First-principles data

When Mg4PdHg2 [R-3m] is calculated with MACE-MPA-0 (machine-learned potential), the wavenumber of the lowest-lying optical phonon at the Brillouin zone centre (negative if imaginary) is 38.44 1/cm. We ran PET-OMat-S (machine-learned potential) on WPd7 [Fm-3m] and found that its wavenumber of the lowest-lying optical phonon at the Brillouin zone centre (negative if imaginary) is 22.77 1/cm. We ran DFT-PBEsol on Hf5C4P [Immm] and found that its wavenumber of the lowest-lying optical phonon at the Brillouin zone centre (negative if imaginary) is 80.74 1/cm. We ran DFT-HSE06 on FeNi7B4 [Cmm2] (remark: doubtful) and found that its wavenumber of the lowest-lying optical phonon at the Brillouin zone centre (negative if imaginary) is 96.27 1/cm. We ran DFT-r2SCAN on VCrCo6 [P-6m2] and found that its wavenumber of the lowest-lying optical phonon at the Brillouin zone centre (negative if imaginary) is 162.5 1/cm. When W2RuPt2Si4 [P3m1] is calculated with DFT-PBEsol, the wavenumber of the lowest-lying optical phonon at the Brillouin zone centre (negative if imaginary) is 28.47 1/cm. We ran DFT-r2SCAN on CaZn2S3 [C2/m] and found that its wavenumber of the lowest-lying optical phonon at the Brillouin zone centre (negative if imaginary) is -69.91 1/cm, its mean electronic dielectric constant ε∞ is 6.824 and its n_avg (long-wavelength limit, mean over directions) is 2.612. We ran rVV10 on C10H12N2 [Cc] (at 0.5 GPa) and found that its wavenumber of the lowest-lying optical phonon at the Brillouin zone centre (negative if imaginary) is 38.92 1/cm. When Zr2TiPd2Si3 [Cmc21] is calculated with MACE-MPA-0 (machine-learned potential), the wavenumber of the lowest-lying optical phonon at the Brillouin zone centre (negative if imaginary) is 67.60 1/cm. We ran r2SCAN+D3(BJ) on C17H13F3O5S [P-1] (at 1 GPa) and found that its wavenumber of the lowest-lying optical phonon at the Brillouin zone centre (negative if imaginary) is 31.65 1/cm. When TiCu2Al [P4/mmm] is calculated with PET-OMat-S (machine-learned potential), the wavenumber of the lowest-lying optical phonon at the Brillouin zone centre (negative if imaginary) is 143.2 1/cm. We ran DFT-PBEsol on Rb2CdTiO4 [I-4] and found that its wavenumber of the lowest-lying optical phonon at the Brillouin zone centre (negative if imaginary) is 57.89 1/cm, its mean electronic dielectric constant ε∞ is 3.437, its n_avg (long-wavelength limit, mean over directions) is 1.854 and its ne − no is -0.045. We ran PET-OMat-S (machine-learned potential) on Li8Ga [I4/mmm] (remark: doubtful: it relaxed to a cell whose proportions differ from the given one's by over 8%) and found that its wavenumber of the lowest-lying optical phonon at the Brillouin zone centre (negative if imaginary) is 120.5 1/cm. When Hg4STe3 [P3m1] is calculated with DFT-r2SCAN, the wavenumber of the lowest-lying optical phonon at the Brillouin zone centre (negative if imaginary) is 14.03 1/cm. We ran DFT-PBEsol on AgCu3Bi3 [I4mm] and found that its wavenumber of the lowest-lying optical phonon at the Brillouin zone centre (negative if imaginary) is 10.58 1/cm. When GaAl7Sb2As6 [Pm] is calculated with PET-OMAD-S (machine-learned potential), the wavenumber of the lowest-lying optical phonon at the Brillouin zone centre (negative if imaginary) is 42.79 1/cm.